Calculated properties

* Ni3Pd(10-10) slab [No. 166], 4.4 Å film: SOGGA density of states N(E) averaged over approximately E_F ± 0.2 eV 1.854 states/eV per atom, spin polarization near the Fermi level -79.28 %, largest atomic spin magnetic moment 0.846 μB